Task: estimate the r2SCAN result for ScOs2 (space group P63/mmc).
Answer: lattice constant a 5.170 Å and lattice constant c 8.562 Å
As measured, it has a = 5.179, c = 8.484 Å (C14).